formula	system	functional	remark	solute binding energy relative to a substitutional site in bulk W, negative if bound [eV]
bcc W Σ3 (111)[1-10] symmetric tilt grain boundary containing Sn solute	substituting on the most open W site, one solute atom per 0.70 nm²	r²SCAN	this method missed its lab check	-1.68